First-principles data

Task: estimate the PBE0-D3(BJ) result for gaseous Ru(OAc)2.
Answer: E<sub>BS</sub>(M<sub>S</sub> = 0) − E(S = 1) 35.3 kJ/mol

Q: What does HSE06 on r²SCAN geometries give for an O atom (neighbours Ga at 1.85 Å (which has 4 O), Ga at 1.86 Å (4 O), Zn at 2.22 Å (4 O), Zn at 2.24 Å (4 O); 2.52 Å from the defect) at an O vacancy holding one H (charge +1; as H on metal; the missing O was bonded to 1 Ga and 3 Zn; nearest metals Ga at 1.7 Å, Zn at 2.1 Å, Zn at 2.1 Å, Zn at 2.3 Å and Ga at 3.0 Å) in amorphous InGaZnO_x (In/Ga/Zn molar ratio 1/3/2) (remark: such values missed their lab check; a learned potential made the glass)?
A: The ¹⁷O QCC (C_Q) is 3.68 MHz and the EFG asymmetry parameter η is 0.76.